Computed values

Within DFT (LDA), trigonal Sc2MnRu2Sn in P-3m1 (remark: doubtful: it includes the strain energy of another functional's geometry) is found to have a formation energy of -0.33 eV per atom.